First-principles data

* 4H-SiC, Os dopant on a Si site (OsSi), 4H polytype, charge -1, spin 1/2, on the hexagonal site of Si, about Cs symmetry, nucleus: Si with 4 C at 1.85 to 1.90 Å, 3.09 Å from the atom with the most spin, mean of 2 alike: hybrid DFT (HSE06) (remark: the isotropic part lacks core polarization) ²⁹Si principal hyperfine coupling constant (smallest in magnitude) -17.4 MHz, intermediate-magnitude principal value of the ²⁹Si hyperfine tensor -18.4 MHz, largest-magnitude principal value of the ²⁹Si hyperfine tensor -22.3 MHz
* Si, Se-Sn pair (SeSi–SnSi), charge +1, spin 1/2, about C3v symmetry, nucleus: Si with 4 Si at 2.35 to 2.36 Å, 8.15 Å from the atom with the most spin, mean of 3 alike: hybrid DFT (HSE06) (remark: probably depends on the cell's size; the isotropic part lacks core polarization) ²⁹Si principal hyperfine coupling constant (smallest in magnitude) -8.95 MHz, intermediate-magnitude principal value of the ²⁹Si hyperfine tensor -8.98 MHz, largest-magnitude principal value of the ²⁹Si hyperfine tensor -9.57 MHz